{"formula": "trigonal MgPb₃Sn₂Se₆", "sg": "P3m1", "xc": "r2SCAN", "cell length a [Å]": 4.242, "lattice parameter c [Å]": 20.98}
{"formula": "tetragonal La₂Ir₃PdAl₄", "sg": "P4̄m2", "xc": "r2SCAN", "cell length a [Å]": 4.263, "lattice parameter c [Å]": 10.46}